Y2O3 (R-3), (11-23) facet | r²SCAN | surface energy: 1.37 J/m2 [observed: Y2O3 (cubic, Ia-3): mean surface energy 1.66 J/m² (surface enthalpy)]
ThMgAsN (P4/nmm), temperature: 300 | Boltzmann equation in PET-MAD, on a structure that the potential relaxed and DFT didn't | mean lattice thermal conductivity at 300 K by the Boltzmann equation in a learned potential: 9.53 W/(m K) | lattice thermal conductivity in its best direction at 300 K by the Boltzmann equation in a learned potential: 13.36 W/(m K) | lattice thermal conductivity in its worst direction at 300 K by the Boltzmann equation in a learned potential: 1.85 W/(m K) | ratio of the best direction's lattice thermal conductivity to the worst's at 300 K by the Boltzmann equation in a learned potential: 7.20 | mean lattice thermal conductivity with one isotope of each element at 300 K by the Boltzmann equation in a learned potential: 9.80 W/(m K) | mean width of the phonons, as a share of their frequency, at 300 K by the Boltzmann equation in a learned potential: 1.09 %
Mg3WN4 (Pmn2_1) | r²SCAN | static dielectric constant: 8.8
Li3LaSb2 (P-3m1) | r²SCAN | formation energy: -1.03 eV/atom